Computed values

optPBE-vdW gives Ba2CaZn3O3S3 (R3) a θD from elastic constants of 295.9 K.